We ran vdW-DF-cx on BaMg2Zn2Ge2 (R-3m) and found that its density of states within about 0.2 eV of the Fermi energy is 0.248 states/eV per atom.
We ran r2SCAN meta-GGA on Fe substituting for Ir in IrGaAl4 (Fddd) (1 in 4) and found that its substitution energy E_sub is 2.95 eV.